Calculated properties

Cu1 Dy1 Pb1 (#216) | r²SCAN | average volume per atom: 23.5 A^3/atom
CH₃Br (#14) | rVV10 (remark: doubtful) | unit-cell parameter a: 4.096 angstrom